Computed values

We ran DFT (PBEsol) on a (0001)-oriented surface of Li3Ga2 (R-3m, No. 166) (film 4.6 angstroms in thickness) and found that its surface energy is 0.75 J m⁻².

We ran PET-OMat-S (machine-learned potential) on a (001)-oriented surface of AuNiSn (I4/mmm, No. 139) (film 18.8 angstroms in thickness) and found that its surface energy is 0.56 J m⁻².

When the (010) surface of karrooite (MgTi2O5) (Cmcm) (9.8 Å film) is calculated with DFT (PBEsol) (remark: doubtful: it includes the strain energy of another functional's geometry), the surface energy is 1.23 J m⁻².

We ran EAM (force field) on a (110)-oriented surface of copper (Cu) (Fm-3m, No. 225) (film 3.8 angstroms in thickness) and found that its surface energy is 1.50 J m⁻². Measurements on Cu (Fm-3m) find a mean surface energy of 1.67 J/m².

When the (001) surface of Ta2NbGe3Si3 (C2) (13.3 Å film) is calculated with DFT (PBEsol), the surface energy is 2.29 J m⁻².

When a (10-10)-oriented surface of AuCuSn2 (P-3m1, No. 164) (film 14.7 angstroms in thickness) is calculated with PET-OMAD-S (machine-learned potential), the surface energy is 0.75 J m⁻².

When the (100) surface of MoCoNiSi6 (I4mm) (3.6 Å film) is calculated with DFT (PBE), the surface energy is 1.42 J m⁻².

When a (100)-oriented surface of ScVGe2 (Pmn21, No. 31) (film 3.7 angstroms in thickness) is calculated with DFT (PBEsol) (remark: doubtful: it includes the strain energy of another functional's geometry), the surface energy is 1.53 J m⁻².

We ran DFT (PBEsol) on the (001) surface of FeCo2 (I4/mmm) (5.3 Å film) and found that its surface energy is 3.04 J m⁻².

When the (11-20) surface of ZrSiC2 (P63mc) (8.2 Å film) is calculated with DFT (PBEsol) (remark: doubtful: the cells may differ in a second way, such as a distortion that only some of them made, so their differences needn't come from the stated change), the surface energy is 1.22 J m⁻².

We ran DFT (PBE) on a (11-20)-oriented surface of YAuGe (P63mc, No. 186) (film 9.0 angstroms in thickness) and found that its surface energy is 1.23 J m⁻².

When the (0001) surface of CoNi2 (P-3m1) (12.0 Å film) is calculated with DFT (PBEsol), the surface energy is 2.20 J m⁻².